Simulation summary

With r2SCAN meta-GGA, we obtain for an O atom (bonded to 1 In, 2 Ga and 1 Zn; 2.82 Å from the defect) at an O vacancy (charge +2; the missing O was bonded to 2 In and 1 Zn; nearest metals In at 2.3 Å, Zn at 2.6 Å, Zn at 2.8 Å, In at 2.9 Å and Zn at 3.2 Å) in amorphous indium gallium zinc oxide with an atomic ratio of In:Ga:Zn = 2:1:2 (remark: not checked against measurements; a learned potential made the glass; without the cell's charged background, about 0.2 eV higher per unit of positive charge; with the core hole its sign may differ) an initial-state ΔBE(O 1s) vs. the O mean in the defect-free film of 0.70 eV and an initial-state O 1s core-level shift (CLS) from the same atom's binding energy in the pristine structure of 0.15 eV.
Calculations on a Ga atom (bonded to 5 O; 3.71 Å from the defect) at an O vacancy (charge +2; the missing O was bonded to 2 Ga and 1 Zn; nearest metals Zn at 2.1 Å, Ga at 2.1 Å, Ga at 2.5 Å, Ga at 3.1 Å and Ga at 3.7 Å) in amorphous gallium zinc oxide with an atomic Ga:Zn ratio of 1:1 with r2SCAN meta-GGA (remark: such values missed their lab check; a learned potential made the glass; includes a lasting rearrangement of the glass) yield a NQCC C_Q for Ga-71 of -7.5 MHz and an EFG tensor asymmetry of 0.81.
Calculations on the aqueous cleavage of the Si-C bond of Si(OH)3-CF3 (a cluster model of a low-k film, as made or after a plasma) by OH⁻ (3 further explicit waters, etchant at 1 mol/L, associative path) with ωB97M-V/C-PCM//B3LYP-D4 (remark: this method missed its lab check) yield a largest free energy barrier at 25 °C measured from the reactants or any preceding minimum of 48.4 kJ/mol and a log₁₀(k_TST/s⁻¹) per bond (25 °C, [etchant] = 1 M) of 4.3.
With rev-vdW-DF2, we obtain for the band of the C-C stretch of CH bonded to two C and Ru (the lower in wavenumber of 2 such; one mode per cell) at the reacting site after the step RuCp2 → Ru(C5H5)* + C5H5* on clean Rh(111) surface (1.0 nm² cell) (remark: such values missed their lab check in r2SCAN+rVV10; the product may have lower forms) a band position (harmonic approximation) of 1102 cm⁻¹.
Calculations on Cu on the Sc site at the coincidence interface between Al3Sc(111) and N-terminated TaN(0001) in the WC structure (one solute atom per 0.87 nm², matched at 1:4 surface cells, rotated by 0°, TaN strained by -1.6% and -1.6%) with r2SCAN meta-GGA (remark: not checked against measurements; an idealized interface, with no sites tried inside the TaN; the conductor would break within itself first; the fracture surfaces are metastable) yield a segregation energy at the TaN fracture surface relative to substitutional solute in bulk Al3Sc (negative if favourable) of 0.42 eV.
With RPBE//rev-vdW-DF2, we obtain for the reaction H2* + Cl* → HCl* + H* on Si-terminated C54-TiSi2(111) precovered with 10.3 Cl per nm² (1.36 nm² cell) (remark: not checked against measurements; the surface itself rearranges; the layer rearranges into a lower form than its reference; an adsorbed state may be short-lived; the layer has a lower arrangement that the search missed; may include a further rebuilding of the surface) a reaction energy with each species adsorbed separately of -0.13 eV.
With PBEsol ΔSCF on r²SCAN+rVV10 geometries, we obtain for an O atom (bonded to C and Hf; one of 2 alike) of intact adsorbed Hf(OtBu)4 on clean Cu(111) surface (coverage 0.67 per nm²) (remark: its lab check passed, but had no case like this) an E_B(O 1s) (E_F = 0, calibrated to one experimental line) of 531.08 eV.
With optB88-vdW on rev-vdW-DF2 geometries, we obtain for an ordered monolayer of the carboxylic acid C9H18O2 (R-COOH → RCOO* + H*, R = octyl, H* on a surface anion) on bare tetragonal SrTiO3(001), TiO2-ended (3.3 molecules per nm², 1 per cell) (remark: this kind of calculation missed its lab check; such changes were mostly too negative) a change in work function after coating, taken as the vacuum-level step with band bending neglected of -0.95 eV.